First-principles data

Crystal	Space group	Case	Theory	Remark	Result
orthorhombic ordered GaP0.375As0.375Sb0.25	#38	Sn replacing Ga (SnGa) (next to 4 As), 1 in 16	WC	doubtful: it includes the strain energy of another functional's geometry	substitution energy 1.18 eV
orthorhombic GaAl2As3	#36	(010) slab, 10.4 Å film	PBEsol+D3(BJ)	-	theoretical band gap 1.37 eV
tetragonal BaPt2P2	#139	neutral P self-interstitial (P_i), 25-atom cell	HSE06	-	density of states within about 0.4 eV of the Fermi level 0.257 states/eV per atom
WPt8	I4/mmm	(001) surface, 7.8 Å film	HSE06	doubtful: it includes the strain energy of another functional's geometry	surface energy 2.32 J/m2